First-principles data

Compound	Space group	Theory	Result
B₃Ca₈N₈	C2/m, #12	r2SCAN	mean Bader basin volume (Ca) 13.8 Å³; mean Bader basin volume (B) 3.6 Å³; mean Bader basin volume (N) 18.9 Å³
ScPdAuAl	F-43m	r2SCAN	mean Bader basin volume (Sc) 10.0 Å³; mean Bader basin volume (Pd) 21.6 Å³; mean Bader basin volume (Au) 25.4 Å³; mean Bader basin volume (Al) 9.8 Å³
NaAgSiF6	P312	r2SCAN	mean Bader basin volume (Na) 9.9 Å³; mean Bader basin volume (Ag) 21.5 Å³; mean Bader basin volume (Si) 2.3 Å³; mean Bader basin volume (F) 14.7 Å³
C₂Ca₆CoN₇	P2₁2₁2, #18	r2SCAN	mean Bader basin volume (Ca) 12.8 Å³; mean Bader basin volume (Co) 20.6 Å³; mean Bader basin volume (C) 6.0 Å³; mean Bader basin volume (N) 17.8 Å³
IrLa₂Si₃	P6/mmm, #191	r2SCAN	mean Bader basin volume (La) 21.7 Å³; mean Bader basin volume (Ir) 27.0 Å³; mean Bader basin volume (Si) 20.0 Å³
AgCa₃Pt₂	P4/mmm, #123	r2SCAN	mean Bader basin volume (Ca) 13.3 Å³; mean Bader basin volume (Pt) 30.8 Å³; mean Bader basin volume (Ag) 31.6 Å³
Cl₆CsNaTc	P3̄1c, #163	r2SCAN+rVV10	mean Bader basin volume (Cs) 38.8 Å³; mean Bader basin volume (Na) 9.0 Å³; mean Bader basin volume (Tc) 12.4 Å³; mean Bader basin volume (Cl) 33.0 Å³
PRu₂Zn	Cmcm, #63	r2SCAN	mean Bader basin volume (Ru) 15.3 Å³; mean Bader basin volume (Zn) 11.5 Å³; mean Bader basin volume (P) 11.9 Å³
MnPd6Sn	P4/mmm	r2SCAN	mean Bader basin volume (Mn) 11.1 Å³; mean Bader basin volume (Pd) 16.2 Å³; mean Bader basin volume (Sn) 15.2 Å³
Pd₉Sc₂Ta	P4/mmm, #123	r2SCAN	mean Bader basin volume (Sc) 9.9 Å³; mean Bader basin volume (Ta) 12.8 Å³; mean Bader basin volume (Pd) 17.0 Å³
HfVAs	Pnma	r2SCAN	mean Bader basin volume (Hf) 14.8 Å³; mean Bader basin volume (V) 12.7 Å³; mean Bader basin volume (As) 21.0 Å³
Cu₂InSe₄Zn	I4̄2m, #121	r2SCAN	mean Bader basin volume (Cu) 15.0 Å³; mean Bader basin volume (Zn) 14.8 Å³; mean Bader basin volume (In) 20.7 Å³; mean Bader basin volume (Se) 29.5 Å³
CsK₂MnO₈P₂	C2/m, #12	r2SCAN+U	mean Bader basin volume (Cs) 31.4 Å³; mean Bader basin volume (K) 17.7 Å³; mean Bader basin volume (Mn) 8.1 Å³; mean Bader basin volume (P) 2.8 Å³; mean Bader basin volume (O) 15.0 Å³
Ga₂Th	P6/mmm, #191	r2SCAN	mean Bader basin volume (Th) 25.0 Å³; mean Bader basin volume (Ga) 20.8 Å³
RbMgAuSe2	Cmme	r2SCAN+rVV10	mean Bader basin volume (Rb) 28.7 Å³; mean Bader basin volume (Mg) 6.4 Å³; mean Bader basin volume (Au) 28.2 Å³; mean Bader basin volume (Se) 37.4 Å³
Pr3CBr5	P-1	r2SCAN+rVV10	mean Bader basin volume (Pr) 21.5 Å³; mean Bader basin volume (C) 15.6 Å³; mean Bader basin volume (Br) 38.9 Å³